YPdNiIn, slab model of the (110) surface, roughly 9 Å in thickness, outermost In sites occupied by Sn; PBEsol; average nearest-neighbor distance ⟨dNN⟩ 2.665 Å; thickness between the outermost atoms 7.548 Å; substituent–host NN distance in the slab 2.660 Å
NbPtPd4(100) (space group Cmmm), 3.9-Å-thick slab; r2SCAN; average nearest-neighbor distance ⟨dNN⟩ 2.589 Å; film thickness measured between the outermost atomic centers 2.380 Å; shortest interatomic contact 2.514 Å
TlAu3O6 (space group C2/m), 2D slab, 1-layer slab; HSE06+D3; average nearest-neighbor distance ⟨dNN⟩ 2.009 Å; thickness between the outermost atoms 1.571 Å; a-axis lattice constant 6.651 Å
LaIr2B2C(100) (space group I4/mmm), 9.6-Å-thick slab; r2SCAN; average nearest-neighbor distance ⟨dNN⟩ 1.930 Å; film thickness measured between the outermost atomic centers 7.779 Å; shortest interatomic contact 1.471 Å
Ti2NbCN2(110) (space group I4mm), 8.6-Å-thick slab; r2SCAN; average nearest-neighbor distance ⟨dNN⟩ 2.074 Å; film thickness measured between the outermost atomic centers 6.720 Å; shortest interatomic contact 1.981 Å
Rb2CuCl2Br2(100) (space group Cmce), 8.1-Å-thick slab; PBEsol; average nearest-neighbor distance ⟨dNN⟩ 2.635 Å; film thickness measured between the outermost atomic centers 5.002 Å; shortest interatomic contact 2.276 Å
In3Ga3STe5 (space group Cm), 2D slab, 1-layer slab; r2SCAN+D3(BJ); average nearest-neighbor distance ⟨dNN⟩ 2.597 Å; thickness between the outermost atoms 5.477 Å; a-axis lattice constant 4.120 Å; lattice parameter b 23.96 Å
Hf4C2AsSe (space group P-6m2), (11-20) surface, 6.8 Å film; r2SCAN; average nearest-neighbor distance ⟨dNN⟩ 2.319 Å; film thickness measured between the outermost atomic centers 5.902 Å; shortest interatomic contact 2.168 Å
In3Ga2P5 (space group Imm2), (100) surface, 8.0 Å film; HSE06; average nearest-neighbor distance ⟨dNN⟩ 2.407 Å; film thickness measured between the outermost atomic centers 6.546 Å; shortest interatomic contact 2.327 Å
RhPtPd2Ga2 (space group Pmc21), (110) surface, 7.2 Å film; r2SCAN; average nearest-neighbor distance ⟨dNN⟩ 2.470 Å; film thickness measured between the outermost atomic centers 5.946 Å; shortest interatomic contact 2.434 Å
SrZn2GeSi(100) (space group I4mm), 4.3-Å-thick slab; r2SCAN; average nearest-neighbor distance ⟨dNN⟩ 2.616 Å; film thickness measured between the outermost atomic centers 2.206 Å; shortest interatomic contact 2.449 Å
TiCu3 (space group Pmmn), (100) surface, 4.3 Å film; r2SCAN; average nearest-neighbor distance ⟨dNN⟩ 2.491 Å; film thickness measured between the outermost atomic centers 2.734 Å; shortest interatomic contact 2.462 Å
ZrMoGe(100) (space group Pnma), 14.0-Å-thick slab; r2SCAN; average nearest-neighbor distance ⟨dNN⟩ 2.624 Å; film thickness measured between the outermost atomic centers 12.87 Å; shortest interatomic contact 2.470 Å
FeP4(010) (space group C2221), 10.1-Å-thick slab; r2SCAN; average nearest-neighbor distance ⟨dNN⟩ 2.148 Å; film thickness measured between the outermost atomic centers 8.856 Å; shortest interatomic contact 2.063 Å
alpha-NaVO3(110) (space group C2/c), 13.8-Å-thick slab; HSE06; average nearest-neighbor distance ⟨dNN⟩ 1.796 Å; film thickness measured between the outermost atomic centers 13.48 Å; shortest interatomic contact 1.607 Å
Sr4GaBi(001) (space group C2/c), 12.3-Å-thick slab; r2SCAN; average nearest-neighbor distance ⟨dNN⟩ 3.266 Å; film thickness measured between the outermost atomic centers 10.79 Å; shortest interatomic contact 3.178 Å
K2Se5(110) (space group C2/m), 12.3-Å-thick slab; HSE06; average nearest-neighbor distance ⟨dNN⟩ 2.620 Å; film thickness measured between the outermost atomic centers 10.32 Å; shortest interatomic contact 2.347 Å
NbPtSi(110) (space group Pnma), 4.9-Å-thick slab; r2SCAN; average nearest-neighbor distance ⟨dNN⟩ 2.450 Å; film thickness measured between the outermost atomic centers 3.632 Å; shortest interatomic contact 2.357 Å
YNi2Zn4(001) (space group P42/mnm), 4.0-Å-thick slab; r2SCAN; average nearest-neighbor distance ⟨dNN⟩ 2.488 Å; film thickness measured between the outermost atomic centers 2.114 Å; shortest interatomic contact 2.443 Å
BeCd2SeTe2(010) (space group Imm2), 4.3-Å-thick slab; HSE06; average nearest-neighbor distance ⟨dNN⟩ 2.502 Å; film thickness measured between the outermost atomic centers 3.990 Å; shortest interatomic contact 2.314 Å
La4Cu2O(100) (space group I4/mmm), 4.9-Å-thick slab; r2SCAN; average nearest-neighbor distance ⟨dNN⟩ 2.643 Å; film thickness measured between the outermost atomic centers 4.216 Å; shortest interatomic contact 2.340 Å
Rb2AgNbS4, (010) film, about 14 Å thick, with O for the outermost S; PBEsol; average nearest-neighbor distance ⟨dNN⟩ 2.426 Å; thickness between the outermost atoms 11.32 Å; substituent–host NN distance in the slab 1.804 Å
Ga5P2Sb3(11-20) (space group R3m), 4.1-Å-thick slab; r2SCAN; average nearest-neighbor distance ⟨dNN⟩ 2.420 Å; film thickness measured between the outermost atomic centers 2.971 Å; shortest interatomic contact 2.288 Å
LaSb, slab model of the (110) surface, roughly 15 Å in thickness, outermost La sites occupied by Lu; PBEsol; average nearest-neighbor distance ⟨dNN⟩ 3.264 Å; thickness between the outermost atoms 11.70 Å; substituent–host NN distance in the slab 3.099 Å
Sc2In2GaN5(110) (space group C2/m), 12.1-Å-thick slab; r2SCAN; average nearest-neighbor distance ⟨dNN⟩ 2.103 Å; film thickness measured between the outermost atomic centers 11.38 Å; shortest interatomic contact 1.942 Å
YScSb2(11-20) (space group P-3m1), 12.6-Å-thick slab; r2SCAN; average nearest-neighbor distance ⟨dNN⟩ 2.924 Å; film thickness measured between the outermost atomic centers 10.78 Å; shortest interatomic contact 2.814 Å
Sc2Au4ZnGa(10-10) (space group R-3m), 5.3-Å-thick slab; r2SCAN; average nearest-neighbor distance ⟨dNN⟩ 2.648 Å; film thickness measured between the outermost atomic centers 3.900 Å; shortest interatomic contact 2.619 Å
BaNiCu2(11-20) (space group R-3m), 6.2-Å-thick slab; r2SCAN; average nearest-neighbor distance ⟨dNN⟩ 2.537 Å; film thickness measured between the outermost atomic centers 4.837 Å; shortest interatomic contact 2.353 Å
RbPS3 (space group Immm), (110) surface, 21.4 Å film; HSE06; average nearest-neighbor distance ⟨dNN⟩ 2.313 Å; film thickness measured between the outermost atomic centers 19.03 Å; shortest interatomic contact 1.968 Å
HgZn2Te3 (space group I-4m2), (100) surface, 6.6 Å film; HSE06; average nearest-neighbor distance ⟨dNN⟩ 2.659 Å; film thickness measured between the outermost atomic centers 4.947 Å; shortest interatomic contact 2.615 Å
CoPdNi3(11-20) (space group R3m), 7.6-Å-thick slab; r2SCAN; average nearest-neighbor distance ⟨dNN⟩ 2.388 Å; film thickness measured between the outermost atomic centers 6.928 Å; shortest interatomic contact 2.306 Å
SrMg2O3(010) (space group Immm), 4.1-Å-thick slab; HSE06; average nearest-neighbor distance ⟨dNN⟩ 2.058 Å; film thickness measured between the outermost atomic centers 2.251 Å; shortest interatomic contact 1.968 Å